DFT results

When orthorhombic TiCoNiCu [Pmmm] is calculated with BEEF-vdW, the electronic DOS in a window of about ±0.4 eV centered on the Fermi energy is 0.459 states/eV per atom. We ran AM05 on substitutional Cr on the Nb site (Cr_Nb) in cubic NbCo2 [Fd-3m] (1 of 8 replaced) and found that its electronic DOS in a window of about ±0.4 eV centered on the Fermi energy is 1.484 states/eV per atom, its degree of spin polarisation around EF is -4.77 % and its maximum site-projected spin moment is 2.269 μ_B.